compound & symmetry & system & functional & remark & result \\
\hline
AgCs₅Br₄ & I4/mmm, #139 & (110) surface plane, 14.5 Å film & TM & - & electron affinity 1.75 eV \\
Zn₂Pd₈Sb & C2/m, #12 & - & hybrid DFT (HSE06) & - & density of states within about 0.4 eV of the Fermi level 0.289 states/eV per atom \\
Ni2AuCu & I-4m2 & - & DFT (LDA) & - & net magnetic moment 0.14 μB/atom \\
MgZr2Rh & P4mm & neutral Rh vacancy, 32-atom cell, from the pure elements & hybrid DFT (HSE06) & doubtful: it includes the strain energy of another functional's geometry & formation energy 2.57 eV \\
BeNa₂GeAs₂ & P3m1, #156 & neutral native germanium interstitial (Geᵢ), 54-atom cell, from the pure elements & r2SCAN+rVV10 & doubtful: it includes the strain energy of another functional's geometry & formation energy 2.67 eV \\
phosphorus(V) sulfide (P₂S₅) & C2/c, #15 & substitutional germanium impurity at the phosphorus site (Ge_P), 1 in 8 & rVV10 & - & theoretical widest gap near the Fermi level 0.814 eV; theoretical gap between filled and empty levels 0.000 eV \\
Ir4Rh5 & I4/mmm & neutral Rh-on-Ir antisite, 27-atom cell & r2SCAN+D3(BJ)-ATM & - & density of states within about 0.4 eV of the Fermi level 1.105 states/eV per atom \\
Ti2MnPt2CuAl2 & P-4m2 & Ge substituting for Al, 1 in 8 & vdW-DF3-opt1 & doubtful: it includes the strain energy of another functional's geometry & substitution energy 1.25 eV \\
kesterite-type ZnCu₂GeTe₄ & - & substitutional nickel impurity at the zinc site (Ni_Zn), 1 in 4 & TPSSh & doubtful: the run may have ended in a false, metastable or unconverged electronic or spin state & theoretical gap between filled and empty levels 0.000 eV; net spin moment of the cell 0.250 μB; largest spin moment on one atom 0.169 μB \\
Au₂CuTe₄ & C2/m, #12 & (110) surface plane, 7.9 Å film & AM05 & - & work function 4.70 eV \\
GaPd₂Ba & R3̄m, #166 & - & SevenNet-0 (machine-learned potential) & - & formation energy -0.71 eV/atom \\
Rb2PdBr4Cl2 & I4/mmm & (101) surface, 11.8 Å film & hybrid DFT (HSE06) & - & mean distance to the nearest neighbour 2.642 Å; distance between the film's outermost nuclei 9.008 Å; shortest distance between two atoms 2.316 Å \\
SnGa₂Co₃Ge & C2/c, #15 & - & DFT (r2SCAN) & - & formation energy -0.04 eV/atom \\
Pd₂RuSc₃ & P4/mmm, #123 & - & DFT-PBEsol & without LO-TO splitting & highest zone-center phonon frequency 295 cm-1 \\
B₆P₅As & Cm, #8 & neutral phosphorus vacancy defect (Vac_P) (site 4 of 5), 24-atom cell & DFT (r2SCAN) & doubtful & largest spin moment on one atom 0.344 μB \\
ordered Cd₀.₅Zn₀.₅Te & R3m, #160 & substitutional aluminum impurity at the zinc site (Al_Zn), 1 in 7 & PET-OMat-S (machine-learned potential) & - & substitution energy 0.49 eV \\
Nb2Co7 & C2/m & (001) surface, 11.7 Å film & PET-OMat-S (machine-learned potential) & doubtful & surface energy 2.45 J/m2 \\
PdNb & C2/m, #12 & (100) surface plane, 18.1 Å film & DFT (r2SCAN) & - & density of states within about 0.2 eV of the Fermi level 0.814 states/eV per atom \\
VW₃S₅Se₃ & P3m1, #156 & neutral sulfur vacancy defect (Va_S) (site 5 of 5), 36-atom cell & HSE06+D3(BJ) & - & net spin moment of the cell 3.009 μB; largest spin moment on one atom 1.124 μB \\
WNi2 & P6/mmm & (10-10) surface, 7.0 Å film & DFT (r2SCAN) & - & surface energy 2.96 J/m2 \\
cobaltic chloride (CoCl₃) & - & neutral cobalt vacancy defect (Vac_Co) in a sheet, 32-atom cell, Cl-rich & DFT (LDA) & doubtful: it includes the strain energy of another functional's geometry & formation energy 1.44 eV \\
dimagnesium silicate (Mg₂SiO₄) & P3̄m1, #164 & substitutional nickel impurity at the magnesium site (Ni_Mg) (site 2 of 2), 1 in 12 & DFT (r2SCAN) & - & net spin moment of the cell 2 μB; largest spin moment on one atom 1.668 μB \\
Cs2CaI4 & I4/mmm & (100) surface, 15.1 Å film & HISS & doubtful: it includes the strain energy of another functional's geometry & surface energy 0.11 J/m2 \\
Al₂Ni & I4/mmm, #139 & (100) surface plane, 8.0 Å film & hybrid DFT (HSE06) & - & theoretical band gap 0.00 eV \\
Cr₃B₂ & P4/mbm, #127 & (101) surface plane, 7.6 Å film & DFT (r2SCAN) & doubtful: the cells may be in different spin or electronic states, so their differences needn't come from the stated change & work function 4.18 eV \\
Pt₄Zr₃Si₄ & Immm, #71 & neutral silicon-on-zirconium antisite (Si_Zr) (13-fold site), 33-atom cell, from the pure elements & DFT (r2SCAN) & - & formation energy 4.14 eV \\
CdHg2Zn2Te5 & R3m & - & DFT (r2SCAN) & - & volume 32.6 Å³/atom \\
ordered Hf₀.₅Zr₀.₅Cl₂Br₂ & P2, #3 & - & PET-MAD-S 1.6+D3(BJ) (machine-learned potential) & - & bulk modulus 13 GPa \\
Pb5Sn2Se7 & Immm & neutral Se vacancy (site 4 of 4), 28-atom cell & DFT (LDA) & - & theoretical gap between filled and empty levels 0.000 eV \\
IrCo2Ni2Al5 & P4mm & - & PET-OMat-S (machine-learned potential) & - & formation energy -0.68 eV/atom \\
TiNiSi & P-62m & neutral Ti vacancy, 27-atom cell & HSEsol & - & density of states within about 0.4 eV of the Fermi level 0.422 states/eV per atom \\
RhNbZr₂ & P4/mmm, #123 & (110) surface plane, 9.3 Å film & hybrid DFT (HSE06) & - & work function 4.08 eV \\